Simulation summary

Q: What does r2SCAN+rVV10 give for monoclinic ordered In0.5Sc0.25Al0.25N (space group Cm, no. 8)?
A: The directionally averaged hole effective mass (harmonic mean) is 1.351 m_0.

Q: What does LDA give for orthorhombic manganese sulfide (MnS) (space group Cmc21, no. 36) (-1.5% strain applied along the [100] axis) (remark: doubtful)?
A: The directionally averaged hole effective mass (harmonic mean) is 6.002 m_0.

Q: What does GGA-PBEsol give for tetragonal titanium orthosilicate (TiSiO4) (space group I41md, no. 109) (-0.75% isotropic strain within the (100) plane)?
A: The directionally averaged hole effective mass (harmonic mean) is 1.628 m_0.

Task: estimate the LDA result for a two-dimensional (2D) nanosheet of GeBiInTe4 (biaxial in-plane strain ε = +0.5%) (remark: doubtful).
Answer: directionally averaged hole effective mass (harmonic mean) 0.317 m_0

Q: What does r²SCAN give for rock-salt potassium bromide (3 GPa)?
A: The directionally averaged hole effective mass (harmonic mean) is 1.167 m_0 and the m.p. is 1272 K.
When KBr (cubic, Fm-3m) at ambient pressure is measured, the melting point is 730 °C (single crystal).

Q: What does PBE+D3 give for tetragonal Cs2SnPbI6 (space group P4/m, no. 83)?
A: The directionally averaged hole effective mass (harmonic mean) is 0.153 m_0.

Task: estimate the revPBE result for monoclinic Mg2SO4 (space group P2/c, no. 13).
Answer: directionally averaged hole effective mass (harmonic mean) 0.589 m_0

Task: estimate the GGA-PBEsol result for monoclinic ordered SnS1.25Se0.75 (space group Cm, no. 8) (remark: doubtful).
Answer: directionally averaged hole effective mass (harmonic mean) 0.544 m_0

Q: What does LDA give for a two-dimensional (2D) nanosheet of Hf3S5Se (biaxial in-plane strain ε = +1.5%)?
A: The directionally averaged hole effective mass (harmonic mean) is 0.228 m_0.

Q: What does GLLB-SC give for Cs2PtC2 (space group P-3m1) (-2.25% biaxial strain in the (10-10) plane, other dimensions held) (remark: doubtful)?
A: The directionally averaged hole effective mass (harmonic mean) is 0.480 m_0.

Q: What does LDA give for trigonal Ge2Y2O5 (space group P-3m1, no. 164)?
A: The directionally averaged hole effective mass (harmonic mean) is 1.420 m_0.

Task: estimate the GLLB-SC result for hexagonal ordered GaSe0.5S0.5 (space group P-6m2, no. 187) (-2% strain applied along the [1-100] axis).
Answer: directionally averaged hole effective mass (harmonic mean) 0.380 m_0

Task: estimate the GGA-PBEsol result for monoclinic GaScSi2O7 (space group C2, no. 5).
Answer: directionally averaged hole effective mass (harmonic mean) 2.250 m_0

Q: What does GLLB-SC give for orthorhombic barium titanate (BaTiO3) (space group Amm2, no. 38) (+1.5% isotropic strain within the (010) plane) (remark: doubtful)?
A: The directionally averaged hole effective mass (harmonic mean) is 1.448 m_0.

Task: estimate the GGA-PBE result for tetragonal CsLiTeO4 (space group I-4, no. 82).
Answer: directionally averaged hole effective mass (harmonic mean) 2.831 m_0, Hill shear modulus 10.98 GPa, VRH Young's modulus 28.43 GPa, C11 45.75 GPa and C12 15.97 GPa

Q: What does GGA-PBE give for AlNbO4 (space group Imm2) (+3% biaxial strain in the (001) plane) (remark: doubtful)?
A: The directionally averaged hole effective mass (harmonic mean) is 3.288 m_0.